Simulation summary

hybrid DFT (HSE06) gives InGaAl4P6 (space group P3m1) a theoretical smallest direct gap of 2.357 eV.